Calculated properties

Calculations on CdAlSbTe (space group R3m) (temperature: 300) with r²SCAN yield a phonon thermal conductivity along the c axis at 300 K from r2SCAN Boltzmann transport calculations of 7.29 W/m-K.
Calculations on chalcopyrite CdSnP2 (space group I-42d) (temperature: 300) with r2SCAN+rVV10 yield a phonon thermal conductivity along the c axis at 300 K from r2SCAN Boltzmann transport calculations of 16.87 W/m-K and a Δκ_L/κ_L from natural to isotopically pure composition (r2SCAN+vdW, 300 K) of 4.6 %. In experiments on it, the thermal conductivity is 14 W/(m K) (chalcopyrite, 300 K).
With r2SCAN+rVV10, we obtain for Mg3Cd5Sb8 (space group P1) (temperature: 300) a phonon thermal conductivity along the c axis at 300 K from r2SCAN Boltzmann transport calculations of 1.50 W/m-K.
With r²SCAN, we obtain for CuGaS₄Zn₂ (space group I-4, No. 82) (temperature: 300) a phonon thermal conductivity along the c axis at 300 K from r2SCAN Boltzmann transport calculations of 15.83 W/m-K.